First-principles data

Crystal & Space group & System & Functional & Result & expt. \\
\hline
W3Mo2 & Fmmm & (010) surface, 8.9 Å film & PBEsol & vacuum work function 4.85 eV & - \\
baddeleyite (ZrO$_{2}$) & - & (010)-oriented surface, 10.4 Å film & HSE06@PBE & conduction band minimum below the vacuum level 1.32 eV & ZrO2 (phase not stated): electron affinity = 2.4 eV \\